Calculations on RuCp2 adsorbed on aminated monoclinic HfO2(001), with 3.8 bridging NH2 and 3.8 bridging OH per nm² (undissociated, 0.95 molecules/nm²) with r2SCAN+rVV10 (remark: the surface is metastable, as it has a lower form) yield a shortest nonbonded distance from H of the adsorbed species to Hf of the substrate surface of 2.82 Å and a largest adsorption-induced change in Ru-C bond length of 0.011 Å.